Calculated properties

Q: What does HSE06 ΔSCF on r²SCAN+rVV10 geometries give for a C atom (in a molecule with no bond to the surface; bonded to 3 H and N; one of 8 alike) of intact adsorbed Sn(NMe2)4 on β-Si$_3$N$_4$ (0001) facet functionalized with NH$_2$ at 6.0/nm² and NH at 6.0/nm² (areal coverage of 0.67 per square nanometer) (remark: its lab check passed, but had no case like this)?
A: The C 1s BE (vs. E$_{vac}$ of the adsorbate-free surface, one-point calibration to experiment) is 290.49 eV.